DFT results

neutral Cr atom interacting with a neutral Cs atom in vacuum, positive sign corresponds to δ+ on Cs, lowest electronic state obtained | scalar-relativistic r2SCAN | dipole moment at a separation of 1.3 Å: -0.35 D | dipole moment at a separation of 1.4 Å: -0.21 D | dipole moment at a separation of 1.5 Å: 0.03 D | dipole moment at a separation of 1.6 Å: 0.43 D | dipole moment at a separation of 1.8 Å: 5.79 D | dipole moment at a separation of 2 Å: 6.04 D
V_O in amorphous In-Ga-Zn-O (In:Ga:Zn = 1:1:4 at. ratio), sample-averaged | HSE06 (relaxed in HSE06) + transition-state theory with r2SCAN prefactors (remark: a learned potential made the glass; not checked against measurements) | activation energy for defect diffusion (charge +2, 100–400 °C): 1.54 eV